DFT results

Calculations on Mn₃Co₄Ga (I4/mmm, #139) with GGA-PBEsol (remark: doubtful: it relaxed to a cell whose proportions differ from the given one's by over 8%) yield a magnetic moment of 1.50 μB/atom.

Calculations on the (101̄0) face of PdNi₅ (P3̄m1, #164) (8.8 Å film) with vdW-DF2 yield a magnetic moment of 0.61 μB/atom.

With GGA-PBEsol, we obtain for Mn2FeRuNi2Ga2 (P-4m2) a magnetic moment of 1.00 μB/atom.

With GGA-PBEsol, we obtain for the (100) face of MnAl₃ (P4₂/mnm, #136) (6.2 Å film) a magnetic moment of 0.27 μB/atom.

With GGA-PBEsol, we obtain for the (001) face of CoCu₂ (P2/m, #10) (12.3 Å film) a magnetic moment of 0.53 μB/atom.

Calculations on the (112̄0) face of CoNiCu₂ (R3̄m, #166) (7.4 Å film) with HSE06 (remark: doubtful: the cells may be in different spin or electronic states, so their differences needn't come from the stated change) yield a magnetic moment of 0.72 μB/atom.

Calculations on MnCo₄ (I4/m, #87) with HSE06 yield a magnetic moment of 2.27 μB/atom.

Calculations on the (110) surface of Sc2FePt (P4/mmm) (9.0 Å film) with mBEEF yield a magnetic moment of 0.49 μB/atom.

With r2SCAN0, we obtain for Ni₂SnO₄ (Fd3̄m, #227) a magnetic moment of 0.57 μB/atom.

With HSE06, we obtain for PrCoGe₃ (I4mm, #107) a magnetic moment of 0.41 μB/atom.

Calculations on the (112̄0) face of CoCu₅Al (R3m, #160) (5.1 Å film) with GGA-PBEsol yield a magnetic moment of 0.25 μB/atom.

With BEEF-vdW, we obtain for MnCuIn2 (P4/mmm) a magnetic moment of 0.81 μB/atom.

With GGA-PBEsol, we obtain for the (0001) face of VAu₃ (P6₃/mmc, #194) (9.2 Å film) (remark: not the ground state) a magnetic moment of 0.73 μB/atom.

With HSE06, we obtain for Sr2Ru3O8 (C2/m) a magnetic moment of 0.46 μB/atom.

With r²SCAN, we obtain for the (101) face of Ta₅Mn₄Fe (P4/mmm, #123) (8.9 Å film) a magnetic moment of 0.60 μB/atom.

With BLYP, we obtain for Ti₄Fe₂Ir₄Pd₂ZnGa₃ (Fmm2, #42) a magnetic moment of 0.06 μB/atom.

Calculations on trirutile Cr₂TeO₆ with HSE06 yield a magnetic moment of 0.67 μB/atom.

Calculations on a film, in (110) orientation, of Ta₅Mo₄Co (about 9 Å thick, with Ru for the outermost Co) with BEEF-vdW yield a magnetic moment of 0.06 μB/atom.

With GGA-PBEsol, we obtain for the (110) face of V₂FeNiSn₂ (I4̄2d, #122) (4.1 Å film) a magnetic moment of 0.33 μB/atom.

Calculations on a film, in (0001) orientation, of NiCu₂Al₂ (about 10 Å thick (on the ordered crystal's own axes), with Mn for the outermost Al) with GGA-PBEsol yield a magnetic moment of 1.46 μB/atom.

Calculations on the (110) face of ScFeAl₂ (P4/mmm, #123) (8.3 Å film) with rMS-RPBEl yield a magnetic moment of 0.61 μB/atom.

With vdW-DF-C09, we obtain for LiOsF₆ (R3̄, #148) (remark: doubtful: it relaxed to a cell whose proportions differ from the given one's by over 8%) a magnetic moment of 0.38 μB/atom.

Calculations on the (110) face of MnPdAl₂ (P4/mmm, #123) (6.0 Å film) with r²SCAN yield a magnetic moment of 0.86 μB/atom.

Calculations on Cr₃MnO₈ (Cm, #8) with r2SCAN0 yield a magnetic moment of 0.75 μB/atom.

Calculations on the (001) surface of Ba2MnO4 (I4/mmm) (13.1 Å film) with r²SCAN (remark: not the ground state) yield a magnetic moment of 0.43 μB/atom.

Calculations on the (100) face of UIrSi₃ (I4mm, #107) (8.2 Å film) with PBEsol+D3(BJ) yield a magnetic moment of 0.44 μB/atom.

Calculations on the (001) face of orthorhombic perovskite CaCrO₃ (7.8 Å film) with r²SCAN (remark: not the ground state) yield a magnetic moment of 0.40 μB/atom.

With GGA-PBEsol, we obtain for the (010) face of Ru₂Co₃Ni₂ (Cm, #8) (7.1 Å film) a magnetic moment of 0.75 μB/atom.

Calculations on a film, in (100) orientation, of Pd₇Ni₅ (about 11 Å thick, with Cu for the outermost Ni) with GGA-PBEsol yield a magnetic moment of 0.41 μB/atom.

Calculations on the (100) surface of Cs2IrFCl5 (I4mm) (14.2 Å film) with GGA-PBEsol yield a magnetic moment of 0.11 μB/atom.

Calculations on Sr₂MnO₃F (P4/nmm, #129) with HSE06 (remark: not the ground state) yield a magnetic moment of 0.57 μB/atom.

With HSE06, we obtain for GdLuTi₄Ir₄ (Cmmm, #65) a magnetic moment of 0.91 μB/atom.